compound & symmetry & system & theory & remark & formation energy [eV] \\
\hline
chalcopyrite CuTlS₂ & I4̄2d & neutral vacant S site, 32-atom cell, chemical potentials of the pure elements & PBEsol+D3 & doubtful: it includes the strain energy of another functional's geometry & 1.6 \\
BaPt₄In₆ & P6̄m2 & neutral vacant In site (11-fold site), 33-atom cell, chemical potentials of the pure elements & PET-MAD-S 1.6 (machine-learned potential) & - & 2.0 \\
Ba2Pd3In & R-3m & neutral In vacancy, 24-atom cell, from the pure elements & HSE06 & doubtful: it includes the strain energy of another functional's geometry & 1.5 \\
ScTiPd6 & P4/mmm & neutral Pd-on-Ti antisite, 32-atom cell, from the pure elements & r2SCAN & doubtful & 2.9 \\